Simulation summary

When half-Heusler MgNiSb is calculated with PET-OMAD-S (machine-learned potential), the shear modulus (Hill average) is 47.73 GPa, the Young's modulus (Hill average) is 121.3 GPa, the elastic constant C11 is 153.3 GPa, the elastic constant C12 is 55.78 GPa, the elastic constant C44 is 47.07 GPa and the Poisson's ratio (Hill average) is 0.271.
We ran WC on zinc-blende SiGe (F-43m) (-1.5% biaxial strain in the (001) plane, other dimensions held) and found that its electron effective mass is 0.26 m_e.
When tetragonal Ni1 P4 Si3 (I4̄2m, tetragonal) (+2% biaxial strain parallel to (001)) is calculated with SevenNet-0 (machine-learned potential), the energy relative to the unstrained cell is 2.654 meV/atom and the mean in-plane stress, positive in tension is 1.233 GPa.
We ran GGA-PBEsol on antifluorite lithium selenide (+0.5% biaxial strain parallel to (001)) and found that its calculated band gap is 2.78 eV.
We ran GGA-PBE on Mo (Im-3m) and found that its bulk modulus is 261 GPa. Experiment gives Mo (Im-3m) a bulk modulus of 261 GPa (bcc).
When cubic Cs₂GeCl₆ (cesium hexachlorogermanate) (Fm3̄m, cubic) is calculated with r²SCAN, the calculated smallest direct gap is 2.662 eV.
When orthorhombic TaAs (tantalum arsenide) (Fdd2, orthorhombic) is calculated with GGA-PBEsol, the lattice constant a is 4.856 Å, the lattice constant b is 4.857 Å, the lattice constant c is 11.58 Å, the density is 12.44 g/cm³, the mean distance to the nearest neighbour is 2.596 Å and the mean distance from As to its 6 nearest neighbours is 2.603 Å.
We ran PBE+D3 on tetragonal As1 In2 P1 (P4̄m2, tetragonal) and found that its formation energy is -0.26 eV/atom.